Calculated properties

According to HSE06 + Boltzmann transport with a constant mean free path, Hf₂Ni [I4/mcm, tetragonal] (r2SCAN-relaxed structure) (remark: the same calculation in r2SCAN missed its lab check; a component's sign depends on the scattering that is assumed) has an initial slope dρ_H/dB of the ordinary Hall resistivity for B ∥ a at 295 K (negative if electron-like) of 6.51 ×10⁻¹⁰ m³/C, a 295 K low-field ordinary Hall coefficient (B along c, electrons negative, holes positive) of 5.32 ×10⁻¹⁰ m³/C and a directional mean of the ordinary Hall coefficient for ω_cτ ≪ 1 at 295 K (R_H < 0 for electrons) of 6.11 ×10⁻¹⁰ m³/C.
According to r2SCAN+rVV10, tetragonal (P42/nmc) HfO2 with Si on 3.12% of the cation sites and Sn on 3.12% of the cation sites (stress-free, one quasi-random Hf30SiSnO64 cell) (remark: the tetragonal cell is distorted, and is tetragonal only on average) has a cell volume normalised by the number of cation sites of 33.10 Å^3.
According to r2SCAN+rVV10//rev-vdW-DF2, decomposition of adsorbed Al(CH₃)₂ to adsorbed Al(CH₃) and adsorbed CH₃ on the Ru(101̄5) surface (remark: the same calculation in rev-vdW-DF2 missed its lab check) has a reaction barrier measured from the adsorbed reactant of 0.04 eV.
At the transition-state theory on r2SCAN+rVV10 level, the etch step CF4(g) → CF3 (on 1 O) + F (on 1 Ga and 1 Zn) (CF4 breaking its C-F bond) on bare amorphous InGaZnO4 (1.16 nm² cell) (remark: not checked against measurements; one patch of a glass that a learned potential made) shows a log10 reaction rate (s⁻¹ per free site, from gas, 1 Torr, 25 °C) of -27.0, a log10 reaction rate (s⁻¹ per free site, from gas, 1 Torr, 250 °C) of -14.4, a log10 reaction rate (s⁻¹ per free site, from gas, 1 Torr, 600 °C) of -7.5, a log₁₀[k(25 °C)/s⁻¹] for reaction from the adsorbed complex of -23.6, a log₁₀[k(250 °C)/s⁻¹] for reaction from the adsorbed complex of -8.3 and a log₁₀[k(600 °C)/s⁻¹] for reaction from the adsorbed complex of -0.1.